When WCo₂Pt (space group I4/mmm, #139) (at 5 GPa) is calculated with LDA, the magnetic moment is 0.00 μB per atom.